Compound, Symmetry, Case, Theory, Remark, Result
ZrNiCuAl, P-3m1, -, HSEsol, -, electronic density of states near the Fermi level (within about 0.2 eV) 0.414 states/eV per atom
Nb2TaIr, P42/mmc, -, r2SCAN, -, electronic density of states near the Fermi level (within about 0.2 eV) 0.536 states/eV per atom
NbCo3Al2, P4/mmm, external pressure of 5 GPa, v2-sregTM, -, electronic density of states near the Fermi level (within about 0.2 eV) 0.474 states/eV per atom
Co2AlSi2, P-3m1, -, MS-PBEl, -, electronic density of states near the Fermi level (within about 0.2 eV) 0.293 states/eV per atom
RuNi, R-3m, -, HISS, -, electronic density of states near the Fermi level (within about 0.2 eV) 0.631 states/eV per atom; average Fermi velocity 7.101 10⁵ m/s
Ti3HfC3N, Amm2, lattice fixed to that of Ti3NbC3N, OFR2, -, electronic density of states near the Fermi level (within about 0.2 eV) 0.220 states/eV per atom
BaLuTe2, P4/mmm, lattice fixed to that of BaLaTe2, LAK, -, electronic density of states near the Fermi level (within about 0.2 eV) 0.682 states/eV per atom; average Fermi velocity 4.899 10⁵ m/s
Ti2Pd2Ni2InAl, P-4m2, -, r2SCAN, -, electronic density of states near the Fermi level (within about 0.2 eV) 0.756 states/eV per atom
HfZrSi, Ima2, -, r2SCAN+SOC, -, electronic density of states near the Fermi level (within about 0.2 eV) 0.403 states/eV per atom
α-Sn, Fd-3m, -0.5% biaxial strain in the (110) plane, PBEsol, -, electronic density of states near the Fermi level (within about 0.2 eV) 0.068 states/eV per atom; energy relative to the unstrained structure 0.386 meV/atom; mean in-plane stress σ∥ (positive = tensile) -0.380 GPa
Zr3C2N, I4/mmm, -, MS-PBEl, -, electronic density of states near the Fermi level (within about 0.2 eV) 0.214 states/eV per atom
CoBiSe, Pmn21, -, LDA, -, electronic density of states near the Fermi level (within about 0.2 eV) 0.420 states/eV per atom
IrB, P63/mmc, -, optB88-vdW, -, electronic density of states near the Fermi level (within about 0.2 eV) 0.147 states/eV per atom
InGa2, Fd-3m, -, r2SCAN, -, electronic density of states near the Fermi level (within about 0.2 eV) 0.415 states/eV per atom
Pb4GeSn3, Cmm2, +3.6% strain applied along the [001] axis, PBEsol, -, electronic density of states near the Fermi level (within about 0.2 eV) 0.216 states/eV per atom; energy relative to the unstrained structure 3.989 meV/atom; uniaxial stress σ (positive in tension) 0.900 GPa
AgSn2Te3, Immm, +2% strain applied along the [010] axis, HSE03, -, electronic density of states near the Fermi level (within about 0.2 eV) 0.366 states/eV per atom; energy relative to the unstrained structure 2.734 meV/atom; uniaxial stress σ (positive in tension) 1.549 GPa
Ba3PtN, Pm-3m, -, optB88-vdW, -, electronic density of states near the Fermi level (within about 0.2 eV) 0.602 states/eV per atom
HfNbGe2, Imm2, -, MS-PBEl, -, electronic density of states near the Fermi level (within about 0.2 eV) 0.835 states/eV per atom; average Fermi velocity 2.501 10⁵ m/s
RuRhPtAl3, Amm2, biaxially strained by -3% in the (001) plane, HSE06, -, electronic density of states near the Fermi level (within about 0.2 eV) 0.153 states/eV per atom; energy relative to the unstrained structure 33.40 meV/atom; mean in-plane stress σ∥ (positive = tensile) -13.87 GPa
Ba2AuIn3, Cm, biaxially strained by +1.5% in the (001) plane, HSE06, -, electronic density of states near the Fermi level (within about 0.2 eV) 0.553 states/eV per atom; energy relative to the unstrained structure 3.065 meV/atom; mean in-plane stress σ∥ (positive = tensile) 1.037 GPa
CaCuIn5, P4/mmm, -, r2SCAN+SOC, -, electronic density of states near the Fermi level (within about 0.2 eV) 0.384 states/eV per atom
Nb3Mo3PtAl, R3, -, HSE06, "doubtful: the average over energy may be far from the value at the Fermi level itself, and can even change the other way", electronic density of states near the Fermi level (within about 0.2 eV) 0.733 states/eV per atom
TiNbSnC, P-3m1, lattice fixed to that of TiNbGaC, HSE06, -, electronic density of states near the Fermi level (within about 0.2 eV) 0.317 states/eV per atom
Cu2Ag, Fd-3m, on the lattice of Cu2In, SCAN, -, electronic density of states near the Fermi level (within about 0.2 eV) 0.312 states/eV per atom
TiRuWN3, P-6, -, r2SCAN, -, electronic density of states near the Fermi level (within about 0.2 eV) 0.451 states/eV per atom; isotropically averaged Drude plasma energy 3.599 eV; intraband plasma energy for polarisation parallel to the basal plane 3.050 eV; Drude ħω_p (c-axis component) 4.501 eV; (ρλ)_avg over directions 13.61 10⁻¹⁶ Ω m²; basal-plane ρλ 21.20 10⁻¹⁶ Ω m²
MoNi2, Cmcm, -, r2SCAN+rVV10, -, electronic density of states near the Fermi level (within about 0.2 eV) 0.785 states/eV per atom
MoIr2Al, P4/mmm, lattice fixed to that of MoNi2Al, r2SCAN, -, electronic density of states near the Fermi level (within about 0.2 eV) 0.297 states/eV per atom; average Fermi velocity 7.083 10⁵ m/s
WZrGe2, P-6m2, -, r2SCAN, doubtful, electronic density of states near the Fermi level (within about 0.2 eV) 0.548 states/eV per atom
MgZr3Pt2AgAl2, Amm2, -, r2SCAN+SOC, -, electronic density of states near the Fermi level (within about 0.2 eV) 0.352 states/eV per atom
Ba2RuRhGe2, P-4m2, -1% strain applied along the [100] axis, PBEsol, -, electronic density of states near the Fermi level (within about 0.2 eV) 0.602 states/eV per atom; energy relative to the unstrained structure 0.784 meV/atom; uniaxial stress σ (positive in tension) -0.944 GPa
ZrTaSeTe3, P3m1, -, rev-vdW-DF2, -, electronic density of states near the Fermi level (within about 0.2 eV) 0.530 states/eV per atom
LiAgIn2, Fm-3m, -, vdW-DF, -, electronic density of states near the Fermi level (within about 0.2 eV) 0.339 states/eV per atom; average Fermi velocity 12.85 10⁵ m/s